DFT results

RaSnCl6 [R-3] | r2SCAN+SOC | E_f -1.81 eV/atom
BePbSb2 [I-42d], +2% biaxial strain in the (100) plane, other dimensions held | HSE06 | mean density of states in a window of roughly ±0.2 eV centred on E_F 0.033 states/eV per atom | strain energy E_s 7.546 meV per atom | half-trace of the in-plane stress tensor (compression negative) 2.007 GPa
PtNi5 [P-6m2], +1.5% biaxial strain in the (0001) plane | r2SCAN (remark: doubtful: the cells may be in different spin or electronic states, so their differences needn't come from the stated change) | highest spin moment of any atom 0.939 μ_B | strain energy E_s -0.811 meV per atom | half-trace of the in-plane stress tensor (compression negative) 3.798 GPa
Hf3TiCN3 [I4mm] | r2SCAN | lattice constant a 4.499 Å | c 9.001 Å | density 11.62 g/cm^3 | average distance from each atom to its closest neighbor 2.212 Å
WTe2 [R3m] | TM | calculated energy gap 0.98 eV; vs observed: WTe2 (1T', 6-layer polytype): band gap = 0.06 eV (quantum spin Hall monolayer on bilayer graphene/6H-SiC, scanning tunneling spectroscopy)
ordered BeSe0.25Te0.75 [P-4m2] | PBEsol | ε_s 8.5
LaAu4 [I4/mmm] | PET-OMat-S (machine-learned potential) | average volume per atom 22.1 Å3/atom
ZrIrCoAl [F-43m] | PBEsol | net magnetic moment μ 0.25 μ_B/atom
PbSi3CGe3 [Pmm2] | GFN1-xTB (tight binding) | Hill-averaged shear modulus G_H 37.95 GPa | Young's modulus (Voigt–Reuss–Hill average) 98.64 GPa | Poisson's ratio ν_H in the Hill approximation 0.299 | polycrystalline longitudinal sound velocity 5.119 km/s | S-wave velocity of the polycrystalline material 2.739 km/s | θ_D^el 328.1 K
HfCoZn [Cmcm] | r2SCAN | average volume per atom 14.8 Å3/atom
Mn3CuN [P-4m2] | MACE-MPA-0 (machine-learned potential) (remark: doubtful) | E_f -0.17 eV/atom
CaSn2Te3 [P-3m1] | PET-MAD-S 1.6 (machine-learned potential) | B_0 39 GPa
Ba2Ag2Al [Immm], on the lattice of Sr2Ag2Al | HSE06 | calculated energy gap 0.00 eV
Ga2Ge2O7 [C2/m] | SevenNet-l3i5 (machine-learned potential) | B_0 141 GPa
CsBaCO3F [P-6m2] | vdW-DF-cx (remark: doubtful: it includes the strain energy of another functional's geometry) | E_f -2.60 eV/atom
HfZrGa [P63/mmc] | PBEsol | average volume per atom 19.0 Å3/atom
Hf2NSe [R3m] | PBEsol | θ_D^el 361.2 K
NaLi3B2F10 [C2/m], +0.5% biaxial strain in the (001) plane | r2SCAN | softest optical mode frequency at q = 0 (negative if unstable) 48.81 1/cm
TaTi2Mo3 [P4/mmm] | PET-MAD-S 1.6 (machine-learned potential) | softest optical mode frequency at q = 0 (negative if unstable) 71.86 1/cm
NS [P21/c] | HSE06+D3 | average volume per atom 18.2 Å3/atom
Sr2LuWO6 [C2/m] | HSE06 | B_0 157 GPa
Na2ThAs2 [P-3m1] | mBJ | calculated minimum direct band gap 2.022 eV
Rb2LiAsF6 [Fm-3m] | LDA (remark: doubtful: it includes the strain energy of another functional's geometry) | E_f -2.74 eV/atom
Cs2TlCl5 [I4mm] | HSE06 (remark: doubtful: it includes the strain energy of another functional's geometry) | E_f -1.49 eV/atom
KRb2InCl6 [R-3], on the lattice of Cs2KInCl6 | TPSSh | calculated minimum direct band gap 4.898 eV
Te3SeO12 [P2] | r2SCAN | m_h* (harmonic average over directions) 2.568 mₑ | maximum phonon frequency at Γ (simulation cell) 829.7 1/cm | mixing energy relative to TeO3 and SeO3 in the Pnna structure 8.289 meV per atom
ScAl2B2N5 [Imm2] | PBEsol | effective mass of electrons 0.44 mₑ
Ag4TeS7 [P1], +3.6% biaxial strain in the (001) plane, other dimensions held | PBEsol (remark: without LO-TO splitting) | maximum zone-center phonon frequency (no LO-TO splitting) 412 1/cm
SnBi4Se7 [P-3m1] | LDA (VWN) | calculated minimum direct band gap 0.247 eV
InSnSb [P3m1], -1.5% uniaxial strain along [0001] | HSEsol+SOC | average volume per atom 28.1 Å3/atom
wurtzite-derived Mg2SbN3 [Cmc21] | PET-MAD-S 1.6 (machine-learned potential) | E_f -0.55 eV/atom
Ru3Ga [Fm-3m] | HSE12s | net magnetic moment μ 0.76 μ_B/atom